Simulation summary

[TPSS] Heusler HfPd₂Sn: electronic density of states near the Fermi level (within about 0.2 eV) = 0.398 states/eV per atom, mean carrier speed at the Fermi energy = 5.372 10⁵ m/s
[vdW-DF3-opt2] CuSe (C2/m): electronic density of states near the Fermi level (within about 0.4 eV) = 0.411 states/eV per atom
[DFT (PBEsol)] AlB2-type TaB₂ (P6/mmm) (remark: doubtful: two programs disagree under PBEsol): basal-plane resistivity due to electron-phonon scattering at 300 K = 9.599 μΩ-cm, phonon resistivity ρ_ph parallel to c at T = 300 K = 9.421 μΩ-cm, electron-phonon coupling strength λ = 0.855; vs experimental value: resistivity 37.4 μΩ cm (293 K), resistivity 14 μΩ cm
[PET-MAD-S 1.6+D3(BJ) (machine-learned potential)] Au2TiF6 (P-31m) (remark: without LO-TO splitting): maximum zone-center phonon frequency (no LO-TO splitting) = 618 cm-1
[DFT (PBEsol)] C11b Cr2Al (I4/mmm), -1% uniaxial strain along [100] (remark: without LO-TO splitting): maximum zone-center phonon frequency (no LO-TO splitting) = 399 cm-1
[WC] Li3Cu (Fm-3m): bulk elastic modulus = 28 GPa
[mBEEF] Sc₃CoRuNi (I4/mmm) (remark: doubtful: a missing or small moment may come from starting with too little spin, or none): electronic density of states near the Fermi level (within about 0.4 eV) = 0.423 states/eV per atom, mixing energy relative to Sc₃Ru₂Ni and Sc₃Co₂Ni in the P4/mmm structure = 23.23 meV/atom
[r²SCAN+D3(BJ)-ATM] RbLiI₂ (Immm): one-third of the trace of the high-frequency dielectric tensor = 2.908, n_∞ (orientational average) = 1.705
[HSE06 hybrid DFT] Ru₂PtAl₃ (Cmmm): average volume per atom = 13.4 A^3/atom
[DFT-LDA] Sn₇Si (I4̄2m): heat of formation = 0.14 eV per atom
[DFT-LDA] Na2LaBiSeS3 (Pm): computed band gap = 1.62 eV
[LAK] Co₂ZnSi₂ (P4/mbm): electronic density of states near the Fermi level (within about 0.2 eV) = 0.310 states/eV per atom
[r²SCAN+D3(BJ)-ATM] ScSbTi₄O₁₁ (Cm): harmonic mean of the directional hole effective masses = 1.954 m_e
[vdW-DF3-opt1] SnGe₃ (Imm2): average volume per atom = 25.3 A^3/atom
[r2SCAN meta-GGA] In₃Al₃Sb₂As₄ (P3m1), -3% biaxial strain in the (11-20) plane (remark: without LO-TO splitting): maximum zone-center phonon frequency (no LO-TO splitting) = 387 cm-1
[DFT (PBEsol)] GdTeSe₂O (P4/nmm): average volume per atom = 21.8 A^3/atom
[DFT (PBEsol)] Y₃CuGa₂Al₃ (P6̄2m): heat of formation = -0.64 eV per atom
[rSCAN] Ba₃O₂S (P3̄m1): computed band gap = 2.21 eV
[DFT (PBEsol)] Ag₂TlGaO₄ (P3̄m1): heat of formation = -0.81 eV per atom
[r²SCANh] YScO4 (Cm), +2% biaxial strain in the (010) plane: computed lowest direct bandgap = 5.008 eV
[r²SCAN+D3(BJ)] ZrSn₂S₂Se₄ (P3m1): heat of formation = -0.89 eV per atom
[DFT (PBEsol)] InAlPSb (P2221): Hill-averaged shear modulus G_H = 29.46 GPa, Young's modulus (Voigt–Reuss–Hill average) = 75.90 GPa, polycrystalline Poisson's ratio ν (Hill average) = 0.288, H_V (empirical estimate) = 4.449 GPa, isotropic aggregate V_P = 4.673 km/s
[HSE06 hybrid DFT] Al4PSb3 (P-4m2), on the lattice of Ga4PSb3: computed lowest direct bandgap = 1.457 eV
[DFT (PBEsol)] Ca₂La₄CoNi₃ (Cm) (remark: without LO-TO splitting): maximum zone-center phonon frequency (no LO-TO splitting) = 171 cm-1